crystal  space group  method  remark  result  observed
K2VS2F  P-3m1  r²SCAN+rVV10  the magnetic order is undecided  magnetization M 0.00 Bohr magnetons per atom  -
SrO  Pm-3m  DFT (r2SCAN)  -  formation energy from the elements -2.60 eV atom⁻¹  SrO (Fm-3m): formation enthalpy -592 kJ/mol (298 K)
CuMoO4-III  -  r²SCAN+U  without scattering by spins  lattice thermal conductivity along the a axis at room temperature from the Boltzmann transport equation with r2SCAN+U 5.05 W m-1 K-1; lattice thermal conductivity along the b axis at room temperature (BTE, r2SCAN+U) 6.75 W m-1 K-1; phonon thermal conductivity in the c direction at room temperature from the BTE with r2SCAN+U force constants 4.65 W m-1 K-1; largest eigenvalue of κ_lat (r2SCAN+U, phonon BTE, T = 300 K) 8.27 W m-1 K-1; orientation-averaged κph at room temperature with all elements monoisotopic (Boltzmann transport, r2SCAN with a Hubbard U correction) 5.81 W m-1 K-1  -
Pr2C2Te  C2/c  DFT (r2SCAN)  -  bulk elastic modulus 68 GPa  -